Computed values

According to HSE06, sulfur at the oxygen position (SO) in m-HfO2 (remark: shallow levels aren't counted) has a minimum stable defect charge q of -1 e. At the r²SCAN level, SrAu2ZnSn (001) (space group I-4m2) (top layer ZnSn, then Au) shows a work function of 4.39 eV. According to r²SCAN, CaBiO3 (11-20) (space group R3) (top layer O, then O and O, from the bulk band edges) has a conduction band minimum below the vacuum level of 4.23 eV. At the r²SCAN+rVV10 level, SmSI (0001) (space group R-3m) (top layer I, then Sm) (remark: 4f levels left out) shows an E_cleav of 12.5 meV/Å² and a mean in-plane tensile surface stress of 0.0 N/m. According to r²SCAN+rVV10 with HSE06 band edges, zirconium at the lanthanum position (ZrLa) in La3Cu3Bi4 (space group I-43d) (in the growth that favours it most) has a defect formation energy at the valence band maximum (q = +1) of 0.86 eV and a defect formation energy at the valence band maximum (q = 0) of 1.40 eV. At the HSE06 level, the (110) surface of AgPdGaO4 (space group Imma) (ending in half a plane of Ag over 2 O, from the bulk band edges) shows a conduction band minimum below the vacuum level of 4.93 eV. According to HSE06, the (10-10) surface of NaNd3GeS7 (space group P63) (ending in half a plane of Na over S, from the bulk band edges) (remark: 4f levels left out) has a conduction band minimum below the vacuum level of 1.71 eV. At the r²SCAN with HSE06 band edges level, a vacant potassium site (VK) in KZr(HPO4)(PO4) (space group P2/c) (site 2e at 0 0.02 0.25, in the growth that favours it most) (remark: further charges may be stable) shows a defect formation energy at the valence band maximum (q = 0) of 1.42 eV and a defect formation energy at the valence band maximum (q = -1) of 3.17 eV. At the r²SCAN with HSE06 band edges level, interstitial Si in chalcopyrite ZnSiP2 (space group I-42d) shows a N_unpaired (q = +2) of 0.00, a N_unpaired (q = 0) of 0.00 and a N_unpaired (q = -1) of 1. At the PBE0 level, the lanthanum–aluminum complex (LaZr–AlHf) in HfZrO4 (space group Pc) (an ordered alloy) (remark: Al_Hf–La_Zr(0) can rearrange into a lower defect; the host may rearrange around Al_Hf–La_Zr(0); Al_Hf–La_Zr can rearrange into a lower defect) shows an E_b (Al_Hf⁰ + La_Zr⁰ → (Al_Hf–La_Zr)⁰, energy released on pairing) of 1.45 eV. According to r²SCAN with HSE06 band edges, a vacant sulfur site (VS) in sulvanite Cu3NbS4 (space group P-43m) has a PL band width W(300 K) for electron capture by the +1 state of 0.32 eV. According to r²SCAN+rVV10, Sb and Si on each other's sites in SbSiSe3 (space group R-3) (charge: 0) has an antisite pair formation energy (nearby sites) of 1.71 eV. According to HSE06, a vacancy of Si next to interstitial F in zinc-blende SiGe (space group F-43m) (an ordered alloy) (remark: v_Si–F_i(-2) can rearrange into a lower defect; F_i can rearrange into a lower defect) has an E_b (n-type limit, E_F = E_c, energy released on pairing) of 0.51 eV. At the r²SCAN level, SrNbO3 (100) (space group Pnma) (top layer O, then SrNbO) shows a γ_surf of 1.46 J/m2. At the r²SCAN with HSE06 band edges level, chromium at the magnesium position (CrMg) in MgZn3Se4 (space group P-43m) shows a N_unpaired (q = +2) of 2, a N_unpaired (q = +1) of 3, a N_unpaired (q = 0) of 4 and a N_unpaired (q = -1) of 5. According to r²SCAN with HSE06 band edges, interstitial Zn in α-Al2O3 (space group R-3c) (remark: further charges may be stable) has a luminescence band width at 300 K for capture of a hole by the defect with charge 0 of 0.87 eV. At the HSE06 level, a vacant cadmium site (VCd) in CdS (space group P63mc) (site 2b at 1/3 2/3 0.25) (remark: further charges may be stable) shows an E(+2/+4) - E_VBM of 0.03 eV, an E_CBM - E(+2/+4) of 2.15 eV, an E(0/+2) - E_VBM of 0.77 eV, an E_CBM - E(0/+2) of 1.41 eV, an E(−2/0) - E_VBM of 1.11 eV and an E_CBM - E(−2/0) of 1.07 eV. At the r²SCAN with HSE06 band edges level, a vacant sodium site (VNa) in Na14Cd2O9 (space group P-3) (site 2c at 0 0 0.25) (remark: further charges may be stable) shows a PL band width W(300 K) for electron capture by the 0 state of 0.52 eV. According to r²SCAN+rVV10, C (0001) (space group R-3m) (top layer C, then C) has a γ_surf of 0.20 J/m2. Experiment gives C (graphite, P63/mmc) a surface energy of 0.11 J/m² ((0001) face, basal plane, approximate). According to r²SCAN, TmWO4Cl (010) (space group P-1) (top layer Cl, then O, from the bulk band edges) (remark: 4f levels left out) has a conduction band minimum below the vacuum level of 4.62 eV. According to r²SCAN, Ga2Al3O8 (001) (space group C2/m) (top layer half a layer of Al, then Ga) has a γ_surf of 1.12 J/m2. At the r²SCAN level, Ca2InRhO6 (10-1) (space group P21/c) (top layer O, then O, O and Ca2InRh) shows a mean in-plane tensile surface stress of 0.9 N/m. At the r²SCAN with HSE06 band edges level, a vacant sulfur site (VS) in Mg2Zn3SeS4 (space group I-4m2) (site 4f at 0 0.5 0.05) (remark: further charges may be stable) shows a PL band width W(300 K) for electron capture by the +1 state of 0.60 eV. According to r²SCAN+U, CaFeO2Cl (20-1) (space group C2/m) (top layer OCl, then Fe) has an outward relaxation of surface Cl atoms relative to the slab center of -0.03 Å and an outward relaxation of surface O atoms relative to the slab center of 0.09 Å. According to r²SCAN, BaRu2O6 (10-11) (space group P-31m) (top layer 2 O, then Ru) has a γ_surf of 0.75 J/m2. At the r²SCAN with HSE06 band edges level, interstitial H in Mg6CdZnO8 (space group P4/mmm) (in the growth that favours it most) shows a defect formation energy at the valence band maximum (q = +1) of 0.62 eV and a defect formation energy at the valence band maximum (q = -1) of 5.91 eV. At the r²SCAN level, antiperovskite Sc3SnC (111) (top layer C, then Sc3Sn) shows a work function of 4.39 eV. At the DD-RSH-CAM level, the sulfur self-interstitial (S_i) in YPSe3S (space group P-1) shows an E(0/+2) - E_VBM of 0.34 eV and an E_CBM - E(0/+2) of 2.25 eV. According to r²SCAN, a neutral Ni vacancy in NiBi (space group Cmcm) (Ni-rich) has a ΔE_f without atomic relaxation of -0.24 eV and a total moment difference (final − initial) of 0.0 μ_B. At the r²SCAN level, an isolated Y solute atom in ZrPtSi (space group Pnma) (remark: it replaces Zr; with a chemical potential of -2.33 eV for the replaced atom) shows a solution energy E_sol (elemental solute reference) of -1.99 eV. At the r²SCAN+U+rVV10 level, CsFeCl4 (100) (space group Pnma) (top layer Cl, then Cs) shows a local magnetic moment of the topmost Fe atoms of 3.91 μ_B. At the r²SCAN level, SmCoIn5 (112) (space group P4/mmm) (top layer 2 In, then SmCoIn) shows a work function of 4.15 eV.